DFT results

compound & symmetry & system & method & remark & result \\
\hline
GaAs (gallium monoarsenide) & F-43m, cubic & Ca_Ga at the (111) CTB, rotation-type twin, total supercell charge -1 & r2SCAN (VASP) & - & Q_Bader(Ca), site nearest the fault plane 1.4 e; closest calcium–arsenic contact at the position nearest the plane of the fault 2.731 Å; Ca off-site displacement (site nearest the fault plane) 0.06 Å; net atomic charge of Ca from Bader analysis, far from the fault 1.4 e; distance from Ca to its nearest As neighbor in the bulk-like region far from the fault 2.729 Å; off-site shift Δr(Ca) at a site remote from the fault 0.04 Å \\
Cu (copper) & Fm-3m, cubic & substitutional Ca on the Cu site at the maximum of the generalized stacking fault energy (GSFE) curve for 1/6[11-2] slip on the (111) plane & r2SCAN meta-GGA & - & Q_Bader(Ca), site nearest the fault plane 1.20 e; nearest-neighbor distance of Ca on the site nearest the fault plane 2.63 Å; net atomic charge of Ca from Bader analysis, far from the fault 1.20 e; nearest-neighbor distance of Ca far from the fault 2.645 Å; V_rel (far from the fault) 14.4 Å3 \\
isolated Ca atom on suspended pristine single-layer h-BN & - & adatom at its binding site & r2SCAN+rVV10 & - & Bader charge on the Ca atom 0.14 e; Ca magnetic moment (Hirshfeld) 0.00 μB; total spin moment of the cell 0 μB; r_min(Ca–N) 3.52 Å; r_min(Ca–B) 3.80 Å \\
α-calcium difluoride & - & V(F), charge -1, atom: Ca with 7 F at 2.39 to 2.46 Å, 2.3 Å from the defect & r2SCAN meta-GGA & leaves out electrons in basins with no nucleus & QTAIM atomic charge of Ca in the ground state 1.54 e \\